According to r²SCAN, Al on Hf's site next to Y on Hf's site in monoclinic HfO2 in P21/c (charge -2) (remark: such values missed their lab check, which had only other elements) has an initial-state ΔBE(Hf 4f) vs. defect-free crystal (single atom at r = 2.8 Å from defect center) of -0.71 eV and an initial-state ΔBE(Hf 4f) vs. defect-free crystal (single atom at r = 3.0 Å from defect center) of -0.46 eV.